[DFT (PBEsol)] NaCl-type SnSe (001), thickness t = 14.9 Å: nearest-neighbor distance averaged over all atoms = 2.840 Å, vertical distance between the film's topmost and bottommost nuclei = 11.73 Å, minimum atomic pair distance r_min = 2.798 Å
[r2SCAN meta-GGA] beta-Ni2ThP2 (100), thickness t = 8.1 Å: work function = 4.0 eV
[DFT (PBEsol)] rock-salt HfC (Fm-3m), (001) surface, 13.8 Å film: density of states within about 0.2 eV of the Fermi energy = 0.128 states/eV per atom
[optB88-vdW] Nb2CN (11-20) (P-6m2), thickness t = 4.5 Å: density of states within about 0.2 eV of the Fermi energy = 0.737 states/eV per atom
[r2SCAN meta-GGA] ordered AgIn0.5Ga0.5Te2 (I-4), Sn_Ga center, sublattice concentration 1/5: lattice parameter along the a axis = 6.458 Å, cell parameter along the c axis = 12.64 Å, average distance from the dopant site to its 4 nearest neighbors = 2.905 Å, change in average atomic volume = 1.789 %
[DFT (PBEsol)] CrMnB8 (chromium manganese boride) (C2/m), (100) face, thickness t = 10.8 Å (remark: doubtful: it includes the strain energy of another functional's geometry): surface energy σ = 4.1 J/m^2
[MACE-MPA-0 (machine-learned potential)] ordered Ga0.25Al0.75P0.5As0.5 (Pm), Si_Ga center, sublattice concentration 1/4: substitutional energy = 0.9 eV
[rev-vdW-DF2] CdI2-type HfS2: atomic volume = 22 A^3/atom